Calculated properties

Q: What does LAK give for HfTiZr$_2$S$_2$Se$_6$ (space group Pm) ((1+1) SL)?
A: The calculated band gap E$_g$ is 0.57 eV.

Experiment gives CaO (Fm-3m) a band gap of 6.9 eV (rocksalt).
Q: What does HSE06 give for rock-salt burnt lime (space group Fm$\bar{3}$m)?
A: The calculated band gap E$_g$ is 5.32 eV.

Q: What does r²SCAN give for NbPtSi (space group Pnma)?
A: The calculated band gap E$_g$ is 0.00 eV.

Q: What does rSCAN give for HfNiAuSi2 (space group I-4m2)?
A: The calculated band gap E$_g$ is 0.00 eV.

Task: estimate the HSE06 result for CoPdSi$_2$ (space group P2$_1$/m) ((1+1) SL).
Answer: calculated band gap E$_g$ 0.00 eV

Task: estimate the GW (G0W0@HSE06) result for PNBrCl (space group Cm) ((1+1) SL).
Answer: calculated band gap E$_g$ 7.12 eV

Task: estimate the HSE12s result for In2SeS (space group P4/nmm) (2 + 2 superlattice).
Answer: calculated band gap E$_g$ 0.00 eV

Q: What does PBEsol give for Ta$_3$Ag (space group P4/mmm)?
A: The calculated band gap E$_g$ is 0.00 eV.